Calculated properties

According to transition-state theory on r2SCAN+rVV10, one triplet O2 molecule in SiO₂ (amorphous, ordinary density, from bond switching) (at one cell's bottleneck, in a ring of 7 Si and 7 O atoms, centred 2.44 Å from the nearest atom of the undisturbed glass, closest contact O to O 2.51 Å) (remark: this method missed its lab check on average over such films; the glass is a bond-switching model; the search can miss sites where the gas takes an electron or reacts; uncertain by an order of magnitude or more; this model of silica is too open, and so too permeable) has a log₁₀[P/(mol m⁻¹ s⁻¹ Pa⁻¹)] (that cell, dilute gas, 25 °C) of -20.1, a log₁₀[P/(mol m⁻¹ s⁻¹ Pa⁻¹)] (that cell, dilute gas, 200 °C) of -18.3, a log₁₀[P/(mol m⁻¹ s⁻¹ Pa⁻¹)] (that cell, dilute gas, 400 °C) of -17.3 and a log₁₀[P/(mol m⁻¹ s⁻¹ Pa⁻¹)] (that cell, dilute gas, 900 °C) of -16.2.
At the transition-state theory on r2SCAN+rVV10 level, one Cl2 molecule in porous organosilicate glass (SiCOH) with a CH3:Si ratio of 2:3 (Si₂₇C₁₈O₄₅H₅₄ model) (at one cell's bottleneck, centred 2.71 Å from the nearest atom of the undisturbed glass, closest contact Cl to H 2.78 Å) (remark: not checked against measurements; the glass is a bond-switching model; may hold only below about 10^4 Pa; for the intact gas, which may also react with the glass; what the saddle joins is unconfirmed; the barrier is only a lower bound for its path; uncertain by an order of magnitude or more; a real film may be far more permeable) shows a log₁₀[P/(mol m⁻¹ s⁻¹ Pa⁻¹)] (that cell, dilute gas, 25 °C) of -10.5.